Calculated properties

[r2SCAN+rVV10] Cr2SiBi (P-1): maximum atomic magnetic moment μ_max = 3.05 μB, μ0M = 0.01 T, abs((N_↑ − N_↓)/(N_↑ + N_↓)) at EF = 2 %
[r2SCAN] GeMnN₅Si₂ (P2₁/m): mass density = 4.25 g/cm³, energy above the lowest-energy combination of other phases = 54 meV per atom, atomisation energy per atom = 5.28 eV per atom